Simulation summary

tetragonal MoGeSi [No. 107] by DFT-LDA -> density of states within about 0.2 eV of the Fermi level 0.124 states/eV per atom
monoclinic Sc3Se2S2 [No. 12], (001) biaxial strain, ε = +2% by MS-PBEl -> density of states within about 0.2 eV of the Fermi level 0.302 states/eV per atom
orthorhombic AlPt2Sc3 [No. 71], (001) biaxial strain, ε = -1% by r2SCAN+SOC -> density of states within about 0.2 eV of the Fermi level 0.549 states/eV per atom, energy relative to the unstrained cell 1.893 meV/atom, mean in-plane stress, positive in tension -1.645 GPa
tetragonal ZnSc2 [No. 139], lattice parameters set to Hf2Zn values by GGA-PBEsol -> density of states within about 0.2 eV of the Fermi level 1.419 states/eV per atom, mean Fermi velocity 1.835 10⁵ m/s, Drude plasma energy (mean over directions) 2.796 eV, Drude plasma energy (in the basal plane) 2.745 eV, Drude plasma energy (along c) 2.894 eV, resistivity times mean free path, ρλ (mean over directions) 14.01 10⁻¹⁶ Ω m²
tetragonal CuZnCaGe2 [No. 119] by DFT-LDA -> density of states within about 0.2 eV of the Fermi level 0.191 states/eV per atom
CaSc2Pt3 [P4/mmm] by r²SCAN -> density of states within about 0.2 eV of the Fermi level 0.523 states/eV per atom, Drude plasma energy (mean over directions) 6.386 eV, Drude plasma energy (in the basal plane) 6.552 eV, Drude plasma energy (along c) 6.040 eV, resistivity times mean free path, ρλ (mean over directions) 9.706 10⁻¹⁶ Ω m², resistivity times mean free path, ρλ (in the basal plane) 9.452 10⁻¹⁶ Ω m²
trigonal SnGe [No. 164] by r²SCAN -> density of states within about 0.2 eV of the Fermi level 0.189 states/eV per atom, mean Fermi velocity 4.433 10⁵ m/s
orthorhombic AgPtY2 [No. 38] by LDA (VWN) -> density of states within about 0.2 eV of the Fermi level 0.647 states/eV per atom, mean Fermi velocity 4.249 10⁵ m/s
tetragonal GaHfS [No. 129] by r²SCAN -> density of states within about 0.2 eV of the Fermi level 0.347 states/eV per atom, Drude plasma energy (mean over directions) 4.891 eV, Drude plasma energy (in the basal plane) 5.915 eV, Drude plasma energy (along c) 1.341 eV, resistivity times mean free path, ρλ (mean over directions) 16.70 10⁻¹⁶ Ω m², resistivity times mean free path, ρλ (in the basal plane) 11.90 10⁻¹⁶ Ω m²
HfNb2Mn [Immm] by DFT-LDA -> density of states within about 0.2 eV of the Fermi level 0.769 states/eV per atom, mean Fermi velocity 4.197 10⁵ m/s
delafossite CoPtO2, (0001) biaxial strain, ε = -1.2% by SCAN (remark: doubtful: the average over energy may be far from the value at the Fermi level itself, and can even change the other way) -> density of states within about 0.2 eV of the Fermi level 0.144 states/eV per atom
L12 TaIr3 [Pm-3m] by r²SCAN -> density of states within about 0.2 eV of the Fermi level 0.309 states/eV per atom, mean Fermi velocity 6.701 10⁵ m/s
Rh [P63/mmc], -1% biaxial strain in the (0001) plane by vdW-DF2 -> density of states within about 0.2 eV of the Fermi level 1.819 states/eV per atom, mean Fermi velocity 3.581 10⁵ m/s, energy relative to the unstrained cell 4.061 meV/atom, mean in-plane stress, positive in tension -4.176 GPa
tetragonal CuPd2Ti [No. 139], lattice parameters set to HfPd2Cu values by vdW-DF3-opt2 -> density of states within about 0.2 eV of the Fermi level 0.525 states/eV per atom, mean Fermi velocity 3.817 10⁵ m/s
MgTiCu4 [Cmmm], on the lattice of MgTiAu4 by rMS-RPBEl -> density of states within about 0.2 eV of the Fermi level 0.536 states/eV per atom
orthorhombic AlRuTa [No. 74] by HSE -> density of states within about 0.2 eV of the Fermi level 0.558 states/eV per atom
cubic Si4C3Ge [No. 215] by r²SCAN (remark: doubtful: the k-mesh, or the interpolation on it, may be too coarse) -> density of states within about 0.2 eV of the Fermi level 0.112 states/eV per atom
rhombohedral Sc2SbS [No. 160] by HSE -> density of states within about 0.2 eV of the Fermi level 0.544 states/eV per atom, mean Fermi velocity 3.515 10⁵ m/s
orthorhombic CuTa5 [No. 65] by GGA-PBEsol -> density of states within about 0.2 eV of the Fermi level 1.050 states/eV per atom, shear modulus (Hill average) 60.22 GPa, Young's modulus (Hill average) 164.3 GPa, Drude plasma energy (mean over directions) 5.238 eV, resistivity times mean free path, ρλ (mean over directions) 7.878 10⁻¹⁶ Ω m², Poisson's ratio (Hill average) 0.364
trigonal Ag2Pd [No. 164], lattice parameters set to PdZn2 values by r²SCAN -> density of states within about 0.2 eV of the Fermi level 0.286 states/eV per atom, mean Fermi velocity 9.871 10⁵ m/s
trigonal Ti3S2Te4 [No. 156], at p = 2 GPa by r2SCAN+rVV10 (remark: doubtful: the average over energy may be far from the value at the Fermi level itself, and can even change the other way) -> density of states within about 0.2 eV of the Fermi level 0.397 states/eV per atom
orthorhombic AlMoTi2N2 [No. 44] by r²SCAN -> density of states within about 0.2 eV of the Fermi level 0.628 states/eV per atom
hexagonal SnIn2Ni3 [No. 191] by GGA-PBEsol -> density of states within about 0.2 eV of the Fermi level 0.556 states/eV per atom, shear modulus (Hill average) 55.42 GPa, Young's modulus (Hill average) 144.8 GPa, elastic constant C11 209.7 GPa, elastic constant C12 113.2 GPa, elastic constant C13 63.72 GPa
tetragonal W5Ti3 [No. 119] by r²SCAN -> density of states within about 0.2 eV of the Fermi level 1.023 states/eV per atom
TaAu [P4/nmm], -2.4% uniaxial strain along [100] by HSE -> density of states within about 0.2 eV of the Fermi level 0.604 states/eV per atom, mean Fermi velocity 5.313 10⁵ m/s, uniaxial stress, positive in tension -5.080 GPa
cubic W5V3 [No. 229], (110) biaxial strain, ε = +1.5% by r²SCAN -> density of states within about 0.2 eV of the Fermi level 0.573 states/eV per atom, energy relative to the unstrained cell 8.690 meV/atom, mean in-plane stress, positive in tension 5.833 GPa
hexagonal Sn6Ga2Mn [No. 189] by AM05 (remark: not the ground state) -> density of states within about 0.2 eV of the Fermi level 0.580 states/eV per atom, largest spin moment on one atom 2.363 μB
monoclinic TiZrC [No. 12] by r²SCAN -> density of states within about 0.2 eV of the Fermi level 0.638 states/eV per atom, Drude plasma energy (mean over directions) 3.394 eV, resistivity times mean free path, ρλ (mean over directions) 14.71 10⁻¹⁶ Ω m²
Sn2Zn2SeTe3 [R3m] by r2SCAN+rVV10+SOC -> density of states within about 0.2 eV of the Fermi level 0.087 states/eV per atom
full-Heusler Mn2VSi, at p = 7.5 GPa by OFR2 -> density of states within about 0.2 eV of the Fermi level 0.767 states/eV per atom, mean Fermi velocity 2.605 10⁵ m/s
Ni2AuSn2 [P3m1], at 3 GPa by DFT-LDA -> density of states within about 0.2 eV of the Fermi level 0.402 states/eV per atom
rhombohedral ScYSb2 [No. 166] by SCAN+rVV10 -> density of states within about 0.2 eV of the Fermi level 0.145 states/eV per atom